First-principles data

compound	symmetry	system	functional	remark	result
Sc$_{8}$Bi$_{3}$AsTe$_{4}$	R$\bar{3}$m	-	r2SCAN+SOC	-	electronic density of states near the Fermi level (within about 0.4 eV) 0.534 states/eV per atom
Mg$_{3}$IrCu$_{2}$	P$\bar{3}$m1	Fe-for-Cu substitution (site 3 of 3), 1 in 12	r2SCAN meta-GGA	doubtful	electronic density of states near the Fermi level (within about 0.4 eV) 0.345 states/eV per atom
Ca$_{2}$Al$_{2}$O$_{5}$	Ima2	Sb-for-Ca substitution, 1 in 8	HSE06 hybrid DFT	doubtful: the result may have an error that comes from the set-up or the analysis	largest local spin magnetic moment μ$_{spin}$ 0.156 μ_B
Mn$_{2}$Fe$_{3}$Pt$_{2}$Ni$_{3}$	P4mm	-	AM05	not the ground state	electronic density of states near the Fermi level (within about 0.4 eV) 1.045 states/eV per atom; spin polarisation in the vicinity of the Fermi level -47.07 %; largest local spin magnetic moment μ$_{spin}$ 3.614 μ_B